First-principles data

monoclinic Ag2ZnAsSeS3 in Cm, Cm-type order, 50% pairs of dissimilar atoms | WC | DOS within ~0.4 eV of EF 0.218 states/eV per atom
pyrite-type platinum diantimonide | r2SCAN meta-GGA | DOS within ~0.4 eV of EF 0.140 states/eV per atom